DFT results

PBE+D3(BJ) run on ScSbSeTe2 in R3m, sheet, 1 layer finished: formation energy per atom = -0.7 eV per atom
DFT-PBEsol run on monoclinic VNbTaCN2 in Pm, no. 6 finished: formation energy per atom = -0.9 eV per atom
DFT-PBEsol run on rhombohedral ordered Sn0.3Si0.2Ge0.5 in R3m, no. 160 finished: formation energy per atom = 0.1 eV per atom
DFT-PBE run on B20 NiSi in P213, no. 198 (remark: doubtful: it includes the strain energy of another functional's geometry) finished: formation energy per atom = -0.4 eV per atom [experimental value: NiSi (Pnma): formation enthalpy = -21.41 kcal/mol (298 K)]
PBE+D3(BJ) run on monoclinic TaHfSe4 in C2/m, no. 12, free-standing 2D crystal, 1 layer finished: formation energy per atom = -0.9 eV per atom
rSCAN run on MgIn2S4 in Fd-3m (remark: doubtful: it includes the strain energy of another functional's geometry) finished: formation energy per atom = -1.1 eV per atom
MACE-MPA-0 (machine-learned potential) run on trigonal Cr3Ti3C2N4 in P3m1, no. 156 finished: formation energy per atom = -0.9 eV per atom
SevenNet-l3i5 (machine-learned potential) run on tetragonal PbCdPt in P4/nmm, no. 129 finished: formation energy per atom = -0.2 eV per atom
DFT-r2SCAN run on orthorhombic Ga2Al2P3As in Amm2, no. 38 (remark: doubtful: it includes the strain energy of another functional's geometry) finished: formation energy per atom = -0.6 eV per atom
rev-vdW-DF2 run on rhombohedral GeSb2Se4 in R3m, no. 160 finished: formation energy per atom = -0.3 eV per atom
SevenNet-0 (machine-learned potential) run on cubic TiInF4 in P-43m, no. 215 finished: formation energy per atom = -2.6 eV per atom
rev-vdW-DF2 run on monoclinic MoTaSe4 in Cm, no. 8, free-standing 2D crystal, 1 layer finished: formation energy per atom = -0.7 eV per atom
DFT-r2SCAN run on orthorhombic Pt3Ge2 in Cmcm, no. 63 (remark: doubtful: it includes the strain energy of another functional's geometry) finished: formation energy per atom = -0.4 eV per atom
PET-OMAD-S+D3(BJ) (machine-learned potential) run on orthorhombic MoWSTe3 in Pmn21, no. 31 finished: formation energy per atom = -0.3 eV per atom
MACE-MPA-0 (machine-learned potential) run on rhombohedral ZnK4AsP in R3m, no. 160 finished: formation energy per atom = -0.4 eV per atom
DFT (LDA) run on PbSi5Ge3C3 in Cm (remark: doubtful: it includes the strain energy of another functional's geometry) finished: formation energy per atom = 0.4 eV per atom
DFT-PBEsol run on hexagonal IrRu in P-6m2, no. 187 finished: formation energy per atom = 0.0 eV per atom
DFT (LDA) run on cubic Al4Ni11Cu in Pm-3m, no. 221 (remark: doubtful: it includes the strain energy of another functional's geometry) finished: formation energy per atom = -0.4 eV per atom
rev-vdW-DF2 run on rhombohedral GeSb2Se2Te2 in R3m, no. 160 (remark: doubtful: it includes the strain energy of another functional's geometry) finished: formation energy per atom = -0.2 eV per atom
MACE-MPA-0+D3(BJ) (machine-learned potential) run on trigonal MoSSe in P-3m1, no. 164 finished: formation energy per atom = -0.8 eV per atom
DFT-r2SCAN run on monoclinic Bi2Sb2S3Te3 in Cm, no. 8 (remark: doubtful: it includes the strain energy of another functional's geometry) finished: formation energy per atom = -0.2 eV per atom
LAK run on monoclinic ordered Zr0.5Ti0.5 in C2/m, no. 12 (remark: doubtful: it includes the strain energy of another functional's geometry) finished: formation energy per atom = 0.1 eV per atom
WC run on cubic NiVSi in F-43m, no. 216 (remark: doubtful: it includes the strain energy of another functional's geometry) finished: formation energy per atom = -0.3 eV per atom
DFT-PBE run on orthorhombic HgZnMg2SeTe3 in Aem2, no. 39 finished: formation energy per atom = -0.6 eV per atom
PET-OMat-S (machine-learned potential) run on trigonal Cd2BaSb2 in P-3m1, no. 164 finished: formation energy per atom = -0.5 eV per atom
MACE-MPA-0 (machine-learned potential) run on monoclinic In6C3Te2S in Cm, no. 8 finished: formation energy per atom = 0.4 eV per atom
DFT-r2SCAN run on trigonal TaTiHfN3 in P3m1, no. 156 (remark: doubtful: it includes the strain energy of another functional's geometry) finished: formation energy per atom = -1.6 eV per atom
DFT-PBE run on trigonal ErLaO3 in P3m1, no. 156 finished: formation energy per atom = -3.3 eV per atom
PET-OMat-S (machine-learned potential) run on orthorhombic NiCoTi2Si2 in Pmn21, no. 31 finished: formation energy per atom = -0.8 eV per atom
DFT-PBEsol run on cubic BaSnO3 in Pm-3m finished: formation energy per atom = -2.3 eV per atom
DFT-PBEsol run on Pt2SnS2TeSe3, free-standing 2D crystal finished: formation energy per atom = -0.4 eV per atom
PET-OMat-S+D3(BJ) (machine-learned potential) run on TiSn3S7Se in Cm finished: formation energy per atom = -0.7 eV per atom